DFT results

## K5SiN3 (P-1)
DFT (r2SCAN) results
density: 1.31 g/cm³
energy above competing phases: 56 meV/atom
cohesive energy: 2.96 eV/atom
states at Fermi level: 0.28 per eV per atom

## Sr2Mn2AsP2H (Cmcm)
DFT (r2SCAN) results
volume: 21.5 Å³ per atom

## Ni2ZrRuCl12 (P2/c)
r2SCAN+U+rVV10 results
volume: 23.3 Å³ per atom

## YMgIr2Zn2 (Imm2)
DFT (r2SCAN) results
volume: 16.8 Å³ per atom

## CrF3 (Pnma)
r2SCAN+U results
volume: 12.6 Å³ per atom

## La$_2$FeS$_4$ (P$\bar{1}$)
HSE06+D3 results
calculated least direct gap: 2.26 eV
density: 4.66 g/cm³
experimental value: La2FeS4 (monoclinic superstructure): density 4.98 g/cm³ (X-ray density, X-ray diffraction)

## Bi$_3$Sb$_5$Te$_3$Se$_9$ (P2$_1$/m)
r2SCAN+rVV10 results
volume: 30.4 Å³ per atom

## Mg$_3$MoN$_4$ (P$\bar{6}$2m)
DFT (r2SCAN) results
remark: the magnetic order is undecided
magnetic moment: 0.01 μB per atom